DFT results

Within ωB97M-V//ωB97X-D3(BJ), Pt(PF3)2⁺ → Pt(PF3)⁺ + PF3 (gas phase) (remark: not checked against measurements; far from the other functionals) is found to have a D(0 K) of 1.92 eV.
Within ωB97M-V//ωB97X-D3(BJ), the gas-phase dissociation Ge(OMe)3⁻ → Ge(OMe)2⁻ + OCH3 (remark: not checked against measurements) is found to have a D(0 K) of 3.80 eV.
the gas-phase dissociation W(OMe)2⁻ → W(OMe)⁻ + OCH3 was studied in ωB97M-V//ωB97X-D3(BJ) (remark: not checked against measurements; the ion is at best metastable), where its D(0 K) equals 4.41 eV.
Within ωB97M-V//ωB97X-D3(BJ), the gas-phase dissociation GaMe2(OiPr)⁺ → GaMe(OiPr) + CH3⁺ (remark: not checked against measurements) is found to have a D(0 K) of 4.34 eV.
the gas-phase dissociation HNMe2⁺ → NHMe⁺ (rearranged) + CH3 (parent molecule: dimethylamine) was studied in ωB97M-V//ωB97X-D3(BJ) (remark: not checked against measurements), where its D(0 K) equals 1.18 eV.
SiH3⁺ formation by elimination of neutral Ge(SiH3) from gas-phase Ge(SiH3)2⁺ was studied in ωB97M-V//ωB97X-D3(BJ) (remark: not checked against measurements), where its D(0 K) equals 2.71 eV.
Within ωB97M-V//ωB97X-D3(BJ), the H⁻ + CBr dissociation channel of isolated CHBr⁻ (remark: not checked against measurements) is found to have a D(0 K) of 4.11 eV.
Within ωB97M-V//ωB97X-D3(BJ), the gas-phase dissociation IrCp(CO)(OH2)⁺ → Ir(CO)(OH2) + Cp⁺ (remark: not checked against measurements) is found to have a D(0 K) of 5.00 eV.
Within ωB97M-V//ωB97X-D3(BJ), the gas-phase dissociation AcOtBu⁻ (in loosely held pieces) → OtBu⁻ + CH3CO (parent molecule: tert-butyl acetate) (remark: not checked against measurements; the ion is at best metastable) is found to have a D(0 K) of 2.20 eV.
Within ωB97M-V//ωB97X-D3(BJ), the gas-phase dissociation Hf(CF3)(OMe)3⁺ (rearranged) → Hf(OMe)3 + CF3⁺ (remark: not checked against measurements) is found to have a D(0 K) of 3.83 eV.
the gas-phase dissociation SnH2(NMe2)2⁺ → SnH2(NMe2) + NMe2⁺ was studied in ωB97M-V//ωB97X-D3(BJ) (remark: not checked against measurements; a ground state's spin is unsure; the ion is taken intact, though it has a lower isomer), where its D(0 K) equals 4.07 eV.
the gas-phase dissociation CHF2CF2CH2F⁻ (in loosely held pieces) → CHF2CF2CHF⁻ (as loosely held pieces) + H (parent molecule: 1,1,2,2,3-pentafluoropropane) was studied in ωB97M-V//ωB97X-D3(BJ) (remark: not checked against measurements; the ion is at best metastable), where its D(0 K) equals 1.72 eV.
the reaction NH2Br⁺(g) → NH2⁺(g) + Br(g) was studied in ωB97M-V//ωB97X-D3(BJ) (remark: not checked against measurements), where its D(0 K) equals 3.89 eV.
Within ωB97M-V//ωB97X-D3(BJ), the reaction MnO2Cl⁺(g) → MnO2⁺(g) + Cl(g) (remark: not checked against measurements; the double hybrid and the other functionals disagree; spin-contaminated; a ground state's spin is unsure) is found to have a D(0 K) of 2.22 eV.
the gas-phase dissociation Ru(allyl)(CO)3⁺ → Ru(CO)3 + allyl⁺ was studied in ωB97M-V//ωB97X-D3(BJ) (remark: not checked against measurements), where its D(0 K) equals 4.06 eV.
the gas-phase dissociation SiCl(NMe2)3⁺ → Si(NMe2)3⁺ + Cl was studied in ωB97M-V//ωB97X-D3(BJ) (remark: not checked against measurements), where its D(0 K) equals 2.35 eV.